DFT-PBEsol gives PrMo$_2$Si$_2$C (P4/mmm) an electronic DOS in a window of about ±0.4 eV centered on the Fermi energy of 0.535 states/eV per atom.